SiO2 layer on the (001) surface of silicon, Si atom (bonded to 1 N at 1.83 Å and 3 Si at 2.36 to 2.45 Å; bonded to the added N; 1.9 Å into the Si from the interface) at a Si dangling bond (backed by three Si, a model of the Pb1 centre) with N in place of the Si (charge 0; 1.2 Å into the Si from the interface) in a stack; HSE (remark: one small model of the interface); ground-state Si partial charge from intrinsic atomic orbitals: 0.35 e
lanthanum-doped HfO2/SiO2 on (001) silicon, Si atom (bonded to 1 O at 1.66 Å and 2 Si at 2.36 Å; 0.0 Å from the defect's centre; 0.4 Å into the Si from the Si/SiO2 interface at the channel's lower face) at a Si dangling bond (backed by two Si and one O) (charge 0; spin moment 1 μB; 0.4 Å into the Si from the Si/SiO2 interface at the channel's lower face) in a stack; HSE (remark: one small model of the interface); ground-state Si partial charge from intrinsic atomic orbitals: 0.54 e